- Co3RuPd2 (0001) (R3m, #160): DFT (r2SCAN) (remark: on the second side of (0001), next to Pd) dissociation barrier of adsorbed H2O (r2SCAN) 1.53 eV, dissociative adsorption barrier of gas-phase H2O (r2SCAN) 1.25 eV, r2SCAN energy of H2O fragments coadsorbed on neighboring sites 0.83 eV, TS energy for H2O bond scission calculated with the r2SCAN meta-GGA 1.25 eV
- WNi5Cu3 (Amm2), (001) surface: DFT (r2SCAN) (remark: on the second side of (001), next to Cu) dissociation barrier of adsorbed H2O (r2SCAN) 0.90 eV, dissociative adsorption barrier of gas-phase H2O (r2SCAN) 0.55 eV, r2SCAN energy of H2O fragments coadsorbed on neighboring sites -0.26 eV, TS energy for H2O bond scission calculated with the r2SCAN meta-GGA 0.55 eV